NaLiIr$_{2}$O$_{4}$ [P2/m] | DFT (PBE) (remark: doubtful) | hole mass (harmonic mean over directions) 2.117 m_e